DFT results

Lu on the Hf site in hafnium oxide in Pca2_1 (charge +1, spin 1, about C1 symmetry, nucleus: Lu with 7 O at 2.13 to 2.39 Å, part of the defect, 2.35 Å from the atom with the most spin) was studied in PBEsol on HSE06 geometries (remark: a lower, rearranged state exists; the electron may be partly the host's own; the isotropic part lacks core polarization), where its Fermi contact hyperfine coupling of ¹⁷⁵Lu equals -7.14 MHz and its anisotropic ¹⁷⁵Lu hyperfine constant b (A∥ = a + 2b) equals 5.16 MHz.
Within r2SCAN, Br bound to the Ni vacancy in Ni2Al3 in P-3m1 (Br adjacent to 7 Al) (remark: not checked against measurements; the lowest interstitial has a host atom off its site, which may take a high barrier to reach) is found to have an E_b of interstitial Br to the vacancy (no ZPE, E_b > 0 for attraction) of 1.51 eV and an E_bind(Br_i–vacancy) incl. ZPE (attraction positive) of 1.51 eV.
A Ga atom (bonded to 5 O; 3.73 Å from the defect) at interstitial H (charge -1; as a hydroxyl; nearest metals Ga at 2.5 Å, In at 2.6 Å, In at 2.7 Å, Ga at 2.8 Å and In at 3.5 Å) in a-InGaO (In:Ga = 2:1) was studied in r2SCAN (remark: not checked against measurements; a learned potential made the glass; it may ionize in a larger cell; metals trap two of the electrons, and in HSE06 such forms are almost never as stable as charge +1; without the cell's charged background, about 0.2 eV higher per unit of positive charge; with the core hole its sign may differ), where its Ga 1s BE shift (initial state only) vs. mean Ga BE of the defect-free film equals 0.11 eV and its Ga 1s binding energy shift without final-state effects, relative to the same atom in the absence of the defect equals -0.06 eV.
the reaction Rh(EtCp)(cod)* → Rh(cyclo[C(CHCH3)CHCHCHCH])(cod)* + H* on Rh(211) precovered with 7.9 O per nm² (1.78 nm² cell, cod: 1,5-cyclooctadiene) was studied in harmonic transition-state theory on r2SCAN+rVV10//rev-vdW-DF2 (remark: the same calculation in rev-vdW-DF2 missed its lab check on clean surfaces' barriers; the barrier may be too high, as the path starts above the reactants' lowest state; the surface itself rearranges; the layer rearranges into a higher form than its reference, and a lower one may exist; any barrier to entering the layer is left out; the slab's lower magnetic state isn't used; may be too fast, as any rise to the separated fragments isn't counted), where its common logarithm of the reaction probability per surface collision from the gas phase at 300 °C, layer blocking not included equals -0.5.
C_O-H complex near the a-HfO2/a-In3GaZn2O8 interface (in the amorphous In3GaZn2O8, 2.5 Å away from interface 1) was studied in HISS (remark: one site in one model; includes a wider rearrangement of the stack; its depth differs with its charge; the passivant doesn't stay bonded at the defect; not checked against measurements), where its passivation reaction energy at the midgap Fermi level of amorphous In3GaZn2O8, chemical potential set by H2 molecules (negative if exothermic) equals -0.40 eV.
Within LAK on r2SCAN geometries, an O atom (bonded to 1 In, 2 Ga and 1 Zn; 3.85 Å from the defect) at interstitial H (charge -1; as a hydroxyl; nearest metals Zn at 2.4 Å, In at 2.6 Å, In at 2.7 Å, In at 3.0 Å and In at 3.3 Å) in amorphous In-Ga-Zn oxide (In:Ga:Zn = 4:1:1) (remark: such values missed their lab check; a learned potential made the glass; metals trap two of the electrons, and in HSE06 such forms are almost never as stable as charge +1; includes a lasting rearrangement of the glass) is found to have a ¹⁷O quadrupole coupling constant (C_Q) of 3.02 MHz.
Within r2SCAN+rVV10, the band of the bend of OH bonded to Zr (mixed with the torsion of OH bonded to Si; one mode per cell) at the reacting site after the step Zr-O-H* + HfCl4 → Zr-O-HfCl3* + HCl (earlier: ZrCl4 binds at O-H and loses Cl as HCl, then H2O replaces the grafted group's Cl with OH, releasing HCl (three times)) on low-cristobalite SiO2(101) (single-silanol coverage: 4.9 nm⁻²) (cell area 1.6 nm²) (remark: the product may have lower forms) is found to have a contribution of the assigned motion to the band of 59 %.
Within rev-vdW-DF2 on r2SCAN+rVV10 geometries, the reaction Si-O + CH3OH → Si-OCH3 + H-O of one molecule with one Si-O bond in vitreous Si2N2O (at the bond with the most stable TS found) (remark: barely checked against measurements; a learned potential made the glass; probably about 0.2 eV too low, to judge by coupled cluster on molecules; the attacked bond doesn't fully break) is found to have a barrier to reaction from the molecule's energetically most favourable state beside the bond of 0.56 eV.
An F atom (bonded to Mo, and to Ti of the surface; F-Mo 2.06 Å, F-surface Ti 2.03 Å) of intact adsorbed MoF6 on hydroxylated anatase TiO2(001) surface (4.7 terminal OH/nm²) (coverage = 0.78/nm2) was studied in r2SCAN ΔSCF on r2SCAN+rVV10 geometries (remark: not checked against measurements; the real surface's full reconstruction is left out; at best metastable, as a reacted form is lower), where its F 1s BE shift (reference: F attached to Mo in MoF6 vapor) equals -2.23 eV, its F 1s binding-energy shift excluding final-state relaxation, relative to F bound to Mo in gaseous MoF6 equals -0.85 eV and its final-state relaxation contribution to the F 1s chemical shift from fluorine bonded to molybdenum in the free MoF6 molecule equals -1.38 eV.
Co single adatom on one-layer WS2, 3% biaxial stretch was studied in HSE06//r2SCAN+rVV10 (remark: the same calculation in r2SCAN+rVV10 missed its lab check on barriers), where its E_d (hopping, easiest direction) equals 0.614 eV.
A complex of substitutional Be and substitutional Sn in carbon in Fd-3m (charge +1, spin 1/2, about Cs symmetry, nucleus: C with 3 C at 1.50 to 1.52 Å and 1 Sn at 2.00 Å, with the most spin, mean of 2 alike) was studied in r2SCAN on HSE06 geometries (remark: in a test radical the isotropic part was over 25% off the all-electron value), where its ¹³C Fermi contact term a equals 33.7 MHz and its axial component b of the carbon-13 hyperfine tensor (A∥ = a + 2b) equals 20.4 MHz.
the reaction Al(CH3CH(CH2)CH3)(iPr-amd)* → Al(iPr-amd)* + CH3CH(CH2)CH3* on Al/Cu-terminated θ-CuAl2(101) (iPr-amd: N,N'-diisopropylacetamidinate) was studied in rev-vdW-DF2 (remark: this method missed its lab check), where its activation barrier relative to the adsorbed reactant equals 0.72 eV.
Within rev-vdW-DF2//r2SCAN+rVV10, a neutral S atom on Si's site in clean Si(001)-(2×1) with a top layer of Ge (2.36 nm² surface cell) (remark: r2SCAN+rVV10 missed its lab check; its electronic state is in doubt; may include the trapping of the dopant's carrier; the dopant has lost some of that site's bonds) is found to have a sixth-layer segregation energy, referenced to the ninth layer, negative if favourable of -0.06 eV.
An O atom (bonded to 2 Si at 1.61 to 1.62 Å with an angle of 124°; 3.4 Å from the defect's centre; 5.8 Å into the amorphous SiO2 from the interface) at an O vacancy (charge 0; 2.5 Å into the amorphous SiO2 from the interface) in a stack of SiO2/Si(111) was studied in HSE06 (remark: one small model of the interface), where its ground-state IAO charge of O equals -0.91 e.
Within r2SCAN on HSE06 geometries, a complex of antisite Si on the C sublattice and vanadium on the Si site in 4H-silicon carbide (4H polytype, charge 0, spin 1/2, on the quasi-cubic site of C and the quasi-cubic site of Si, about C1 symmetry, nucleus: Si with 3 Si at 2.18 to 2.19 Å and 1 V at 2.28 Å, part of the defect, 2.28 Å from the atom with the most spin) (remark: the isotropic part lacks core polarization) is found to have a ²⁹Si isotropic hf coupling (A_xx + A_yy + A_zz)/3 of 39.7 MHz and an anisotropic ²⁹Si hyperfine constant b (A∥ = a + 2b) of 0.40 MHz.
An F atom (bonded to C; one of 3 alike) of intact adsorbed CF3COOH on uncovered (110) face of tungsten (coverage = 0.88/nm2) was studied in RPBE ΔSCF on r2SCAN+rVV10 geometries (remark: its lab check passed, but had no case like this), where its F 1s BE (vs. E_F, one-point calibration to experiment) equals 687.69 eV.